compound & space group & system & method & remark & result \\
\hline
Hf2Ta3N5 & R-3m & - & PET-OMat-S (machine-learned potential) & - & single-crystal elastic constant C44 165.5 GPa; νH 0.364; polycrystalline longitudinal sound velocity 5.258 km s⁻¹; polycrystalline transverse sound velocity 2.428 km s⁻¹; θD^el 364.9 K \\
La2MnSnO6 & C2/m & -2% uniaxial strain along [100] & PBEsol & - & largest local magnetic moment (spin contribution) 3.973 μB; strain-induced change in total energy 2.409 meV per atom; tension-positive uniaxial stress -2.817 GPa \\
Fe₂PtNi₉ & P4/mmm, tetragonal & - & PBE & - & net magnetization 1.0 Bohr magnetons per atom \\
CuO & P4₂/mmc, tetragonal & - & rSCAN & - & electronic density of states near the Fermi level (within about 0.2 eV) 0.528 states/eV per atom; average band velocity magnitude at EF 3.111 10⁵ m/s \\
KLiNb₂Se₄ & P3̄m1, trigonal & +2% uniaxial strain along [11-20] & PBE & - & calculated energy gap 0.6 eV \\
TaZrTi2Si8 & Amm2 & - & LDA & - & calculated energy gap 0.0 eV \\
IrPtO₄ & Cmmm, orthorhombic & +2% uniaxial strain along [100] & PBE & - & cell volume per atom 11 Å3/atom \\
Y3Si6N11 & P4bm & at 9 GPa & r2SCAN & - & cell volume per atom 11 Å3/atom \\
BaSrZr₂O₆ & P4/mmm, tetragonal & - & PBEsol & - & volumetric mass density 5.798 g/cm3; average distance from each atom to its closest neighbor 2.244 Å; cell length a 4.162 Å; unit-cell parameter c 8.323 Å; Zr-site bond length averaged over the 6 nearest neighbours 2.081 Å \\
MnSnBi & Fmmm, orthorhombic & - & PBE & - & formation energy from the elements 0.1 eV per atom \\
MgZnSe₂ & R3m, rhombohedral & - & LDA & without LO-TO splitting & maximum zone-center phonon frequency (no LO-TO splitting) 304 1/cm \\
BaCrSb₂ & I4/mmm, tetragonal & at 1.5 GPa & CHGNet 0.3.0 (machine-learned potential) & - & cell volume per atom 29 Å3/atom \\
TiWAl₂ & Pmmm, orthorhombic & - & TPSS & - & electronic density of states near the Fermi level (within about 0.2 eV) 0.509 states/eV per atom; average band velocity magnitude at EF 4.254 10⁵ m/s \\
Zr₂SiGeO₈ & Cm, monoclinic & - & SevenNet-0 (machine-learned potential) & - & cell volume per atom 13 Å3/atom \\
Mg₂ZnO₃ & C2/m, monoclinic & C2/m order with 44% unlike pairs & MACE-MPA-0 (machine-learned potential) & - & formation energy from the elements -2.4 eV per atom \\
TaNb₆P₇ & R3̄m, rhombohedral & - & PBE & - & electronic density of states near the Fermi level (within about 0.4 eV) 0.712 states/eV per atom \\